Simulation summary

Crystal	System	Theory	Remark	Result
CH₃CH₂CH₂CH adsorbed on Si-terminated t-WSi₂(112)	-	rev-vdW-DF2	-	net Bader charge on the adsorbate -1.15 e; work function change on adsorption (one adsorbate per 1.24 nm²) -0.33 eV; highest harmonic wavenumber of the adsorbate 3009 cm-1
O2 adsorbed on amorphous Si3N4 with 4.3 NH2 and 4.3 NH per nm²	coverage 0.86 per nm², intact	r²SCAN+rVV10	one small patch, and a learned potential made the glass; the surface is metastable, as it has a lower form; at best metastable, as a reacted form is lower in r2SCAN+rVV10	net Bader charge on the adsorbate -0.03 e; vacuum level shift on adsorption 0.03 eV; magnitude of the adsorbate's Hirshfeld spin moment 1.96 μB
CH₃CHCH on Ru(101̄1)	-	rev-vdW-DF2	-	net Bader charge on the adsorbate -0.39 e; work function change on adsorption (one adsorbate per 0.93 nm²) -0.55 eV; highest harmonic wavenumber of the adsorbate 3017 cm-1
CHCCH on Rh(111)	-	rev-vdW-DF2	-	net Bader charge on the adsorbate -0.38 e; work function change on adsorption (one adsorbate per 1.01 nm²) -0.47 eV; highest harmonic wavenumber of the adsorbate 3044 cm-1